* a-InGaZnO4 obtained at a quenching rate of 3 K ps⁻¹, In atom (bonded to 6 O at 2.10 to 2.51 Å), quenched sample no. 3, free of defects: HSE06 on r²SCAN geometries (remark: such values missed their lab check, which had only other elements; a learned potential made the glass) quadrupole coupling C_Q of ¹¹⁵In -273 MHz